Co substituting for Pt (next to 1 Mn and 11 Pt) in MnPt8 (I4/mmm) (1 in 24) was studied in PBEsol, where its density of electronic states g(E) within roughly 0.4 eV on either side of the Fermi level equals 1.155 states/eV per atom, its DOS spin polarization near E_F equals 15.65 % and its highest spin moment of any atom equals 3.552 Bohr magnetons.

Within r2SCAN, the (110) tetragonal Sr3PbTe4 surface (P4/mmm) (16.4 Å thin film) is found to have an ionisation energy of 4.73 eV.

Within r2SCAN, a neutral Cu vacancy (site 4 of 6) in Cu9Al4 (P-43m) (52-atom cell, Al-rich) (remark: doubtful) is found to have a formation energy E_f of 0.53 eV.

Within rev-vdW-DF2, a sheet of TlAsS2 (P-1) (2 layers) is found to have a cleaving energy of 0.42 J/m2.

rhombohedral K3Na3Nb8P5O35 (R32) was studied in TM, where its density of electronic states g(E) within roughly 0.4 eV on either side of the Fermi level equals 0.151 states/eV per atom.

rhombohedral Na4AgI5 (R-3m) was studied in PET-OMat-S (machine-learned potential), where its Hill shear modulus equals 6.81 GPa, its Young's modulus E in the Hill approximation equals 18.02 GPa, its elastic constant C11 equals 24.86 GPa, its elastic constant C12 equals 14.13 GPa, its elastic constant C13 equals 11.78 GPa and its elastic constant C33 equals 27.43 GPa.

Within PBEsol, the (110) surface of Ti4WRu3 (P4/mmm) (8.6 Å film) is found to have an E_surf of 2.87 J/m2.

Indium at the tin position (site 2 of 2) in trigonal Sn3Ge2Se10 (P-3m1) (substitution level 1/9) was studied in r2SCAN+rVV10, where its density of electronic states g(E) within roughly 0.4 eV on either side of the Fermi level equals 0.339 states/eV per atom.

Molybdenum at the tungsten position (next to 2 S and 4 Se) in triclinic W3ReSSe7 (P1) (substitution level 1/6) was studied in r2SCAN+D3(BJ) (remark: doubtful: the cells may differ in a second way, such as a distortion that only some of them made, so their differences needn't come from the stated change), where its density of electronic states g(E) within roughly 0.4 eV on either side of the Fermi level equals 0.167 states/eV per atom.

Within HSE06, tetragonal Hf2Pt2GaBi (I-42d) is found to have a CBM effective mass of 0.62 m_0.

monoclinic Ca2Mg10AlGa3 (C2) was studied in PBEsol (remark: doubtful: the cell and its end members may not have kept one structure), where its ΔE_mix vs. Immm CaMg5Ga2 and Immm CaMg5Al2 equals 5.008 meV atom⁻¹.

Within r2SCAN, HfZrTiPtAu2Al3 (Pm) is found to have a D_calc of 10.41 g/cm³, a ⟨d_NN⟩ of 2.627 Å, a unit-cell parameter a of 6.650 Å, a cell length b of 4.059 Å, a unit cell dimension c of 6.689 Å and a cell angle beta (conventional cell) of 119.3 deg.

monoclinic ScHf2Co4Si4 (C2/m) was studied in r2SCAN, where its density of electronic states g(E) within roughly 0.4 eV on either side of the Fermi level equals 0.594 states/eV per atom.

orthorhombic Ta4Mo2ZnGa3 (Amm2) was studied in AM05 (remark: doubtful: it includes the strain energy of another functional's geometry), where its formation energy equals -0.18 eV/atom.

orthorhombic MoWPd2Pt2 (Pmm2) was studied in r2SCAN, where its formation energy equals -0.24 eV/atom.

The (10-10) surface of GdPdSb (P63mc) (11.8 Å film) was studied in PBEsol, where its density of electronic states g(E) within roughly 0.2 eV on either side of the Fermi level equals 0.253 states/eV per atom, its DOS spin polarization near E_F equals 38.05 % and its highest spin moment of any atom equals 6.974 Bohr magnetons.